Computed values

Calculations on SiTe3 (P21/c) with DD-RSH-CAM with spin-orbit coupling yield a theoretical band gap of 2.00 eV.
Calculations on BiAlO4 (Cmmm) with r2SCAN meta-GGA yield a theoretical band gap of 0.44 eV.
Calculations on Ca2BiScO6 (P21/c) with G0W0 with spin-orbit coupling yield a theoretical band gap of 4.31 eV.
With HSE06 hybrid DFT, we obtain for Rb2Pt3S4 (Fmmm) a theoretical band gap of 2.48 eV.